{"formula": "In27As24S4", "sg": "R3, #146", "xc": "r²SCAN+rVV10", "elastic shear modulus [GPa]": 23, "Young modulus [GPa]": 60}
{"formula": "scandium tin oxide Sc2SnO5", "sg": "C2/c, #15", "xc": "r²SCAN+rVV10", "volume [Å3/atom]": 12.1}
{"formula": "copper indium oxide Cu2In2O5", "sg": "Pna21, #33", "xc": "HSE06 hybrid DFT", "calculated electronic band gap [eV]": 2.46}
{"formula": "bismuth copper indium oxide Bi2CuInO6", "sg": "C2/m, #12", "xc": "PET-MAD, harmonic, on a structure that the potential relaxed and DFT didn't", "lowest zone-center optical phonon frequency (MLIP, imaginary shown as negative) [cm^-1]": 68, "ω_max(Γ) (MLIP, no LO-TO splitting) [cm^-1]": 586, "lowest cell-doubling zone-boundary phonon frequency (MLIP, imaginary modes shown as negative) [cm^-1]": 13, "imaginary soft-mode frequency from an ML potential (most negative value, 0 if none) [cm^-1]": 0, "MLIP maximum phonon frequency [cm^-1]": 607, "MLIP-predicted mean phonon wavenumber [cm^-1]": 266}
{"formula": "B20 CoSi", "sg": "P213, #198", "lab value": "formation enthalpy = -100 kJ/mol, or -0.52 eV/atom (298 K)", "xc": "DFT (PBEsol)", "enthalpy of formation [eV per atom]": -0.73}
{"formula": "platinum gold zirconium oxide Pt2Au2ZrO5", "sg": "Pmn21, #31", "xc": "r2SCAN meta-GGA", "enthalpy of formation [eV per atom]": -1.30}
{"formula": "BaNi2Cu2Au2ZnSn2", "sg": "Immm", "xc": "r2SCAN meta-GGA", "enthalpy of formation [eV per atom]": -0.33}
{"formula": "iron vanadium oxide FeVO4", "sg": "Cc, #9", "lab value": "FeVO4 (P-1): density = 3.6 g/cm³", "xc": "r²SCAN+U", "mass density [g/cm^3]": 4.52}